DFT results

bare Co(0001), reaction CoCp2 → C10H9Co* + H* (by C-H scission; CoCp2 = bis(cyclopentadienyl)cobalt) at a full inhibitor layer of butanethiol (bound by BuSH → C4H9S* + ½ H2; 6.1 per nm²), 1.47 nm² cell, gas at 10 Pa
functional: transition-state theory on rev-vdW-DF2//r2SCAN+rVV10
remark: not checked against measurements; a surface atom is drawn up, over an unknown barrier; from a constrained structure, not a true saddle; its electronic state is in doubt; the final products' energy is unknown; with estimated vibrations
log10 of the net rate per site in s⁻¹, ignoring competing reactions (150 °C): -64.9
log10 of the net rate per site in s⁻¹, ignoring competing reactions (250 °C): -52.7
log10 of the net rate per site in s⁻¹, ignoring competing reactions (350 °C): -44.5

SiOCH, modeled as methylated amorphous SiO2 with 2.8 Si-CH3 and 1.4 OH per nm², reaction [C4H12NSi]* + Ru(cymene)(chd) → [C4H12NSi]Ru(cymene)* + chd (Ru(cymene)(chd) = (1,3-cyclohexadiene)(p-cymene)ruthenium) at a full inhibitor layer of bis(dimethylamino)dimethylsilane (bound by SiMe2(NMe2)2 + H* → SiC4H12N* + C2H7N; 0.7 per nm²), 1.45 nm² supercell, gas pressure 10 Pa
functional: transition-state theory on rev-vdW-DF2//r2SCAN+rVV10
remark: not checked against measurements; from a constrained structure, not a true saddle; one patch of a glass that a learned potential made; the products lie above the transition state; the slab may have a lower form; the top may be a constrained point on the way into the layer; with estimated vibrations
log10 of the net rate per site in s⁻¹, ignoring competing reactions (150 °C): -23.9
log10 of the net rate per site in s⁻¹, ignoring competing reactions (250 °C): -19.3
log10 of the net rate per site in s⁻¹, ignoring competing reactions (350 °C): -16.5

TiN(111), with a full layer of O in the places of the next N, and H on one O in three, carrying the product of O-H* + CoCp(CO)2 → O-Co(CO)2* + CpH, reaction Co(CO)2* + H2 → Co(CO)(H2)* + CO, 0.93 nm² supercell, gas pressure 10 Pa
functional: transition-state theory on optB88-vdW//r2SCAN+rVV10
remark: not checked against measurements; includes a rearrangement of the surface; the precursor's own reaction is doubtful
log10 of the net rate per site in s⁻¹, ignoring competing reactions (150 °C): -8.8
log10 of the net rate per site in s⁻¹, ignoring competing reactions (250 °C): -6.4
log10 of the net rate per site in s⁻¹, ignoring competing reactions (350 °C): -4.9
log10 of the net rate per site in s⁻¹, ignoring competing reactions (450 °C): -3.8

bare W(110), reaction Hf(OiPr)4 → C12H27HfO4* + H* (by C-H scission; Hf(OiPr)4 = tetraisopropoxohafnium) at a full inhibitor layer of aniline (bound by aniline → C6H6N* + ½ H2; 2.7 per nm²), 1.48 nm² cell, gas at 10 Pa
functional: transition-state theory on rev-vdW-DF2//r2SCAN+rVV10
remark: not checked against measurements; assumes that the H is carried off; with estimated vibrations
log10 of the net rate per site in s⁻¹, ignoring competing reactions (150 °C): -7.7
log10 of the net rate per site in s⁻¹, ignoring competing reactions (250 °C): -7.5
log10 of the net rate per site in s⁻¹, ignoring competing reactions (350 °C): -7.3

amorphous HfO2 with 6.7 OH per nm², reaction O-H* + Hf(MeCp)2Me(OMe) → O-Hf(MeCp)2Me* + MeOH (Hf(MeCp)2Me(OMe) = methoxo(methyl)bis(methylcyclopentadienyl)hafnium) at a full inhibitor layer of ethanol (bound by EtOH + OH* → C2H5O* + H2O; 5.9 per nm²), less one molecule per cell,, 1.19 nm² cell, gas at 10 Pa
functional: transition-state theory on optB88-vdW//r2SCAN+rVV10
remark: not checked against measurements; a spectator ligand has slipped on or left its metal; one patch of a glass that a learned potential made; with estimated vibrations
log10 of the net rate per site in s⁻¹, ignoring competing reactions (150 °C): -24.3
log10 of the net rate per site in s⁻¹, ignoring competing reactions (250 °C): -20.4
log10 of the net rate per site in s⁻¹, ignoring competing reactions (350 °C): -17.8

clean Cu(111) surface, reaction HfCp(NMe2)3 → C11H22HfN3* + H* (by C-H scission; HfCp(NMe2)3 = (cyclopentadienyl)tris(dimethylamido)hafnium) at a full inhibitor layer of octylphosphonic acid (bound by OctPO3H2 → PC8H18O3* + ½ H2; 5.4 per nm²), less one molecule per cell,, 1.48 nm² supercell, gas pressure 10 Pa
functional: transition-state theory on optB88-vdW//r2SCAN+rVV10
remark: not checked against measurements; a surface atom is drawn up, over an unknown barrier; from a constrained structure, not a true saddle; its electronic state is in doubt; the final products' energy is unknown; the reference layer relaxed to a lower form; with estimated vibrations
log10 of the net rate per site in s⁻¹, ignoring competing reactions (150 °C): -47.0
log10 of the net rate per site in s⁻¹, ignoring competing reactions (250 °C): -38.5
log10 of the net rate per site in s⁻¹, ignoring competing reactions (350 °C): -32.7

amorphous WO3, OH coverage 4.1 nm⁻² (native WOx model), reaction C5H13O2Si* + H* → C3H8 + C2H6O2Si* at a full inhibitor layer of trimethoxy(propyl)silane (bound by Si(nPr)(OMe)3 + H* → SiC5H13O2* + CH4O; 2.0 per nm²), 1.46 nm² periodic slab model
functional: transition-state theory on HSE06-D3(BJ)//r2SCAN+rVV10
remark: r2SCAN+rVV10 missed its lab check on layers' densities and losses; a higher saddle may lie on the way; a lower path may exist; a structure isn't fully relaxed; one patch of a glass that a learned potential made; with estimated vibrations
log10 of the net rate per site in s⁻¹, ignoring competing reactions (150 °C): -13.5
log10 of the net rate per site in s⁻¹, ignoring competing reactions (250 °C): -8.6
log10 of the net rate per site in s⁻¹, ignoring competing reactions (350 °C): -5.2
log10 of the net rate per site in s⁻¹, ignoring competing reactions (450 °C): -2.8

2×1-reconstructed Ge(100) with both atoms of each dimer terminated by one H apiece, reaction Ge-H* + PH2(tBu) → Ge-PH(tBu)* + H2 (PH2(tBu) = (tert-butyl)phosphine), 1.28 nm² supercell, gas pressure 10 Pa
functional: transition-state theory on ωB97M-V//r2SCAN+rVV10
remark: r2SCAN+rVV10 missed its lab check on sticking probabilities; with estimated vibrations
log10 of the net rate per site in s⁻¹, ignoring competing reactions (150 °C): -23.5
log10 of the net rate per site in s⁻¹, ignoring competing reactions (250 °C): -19.0
log10 of the net rate per site in s⁻¹, ignoring competing reactions (350 °C): -16.0
log10 of the net rate per site in s⁻¹, ignoring competing reactions (450 °C): -13.7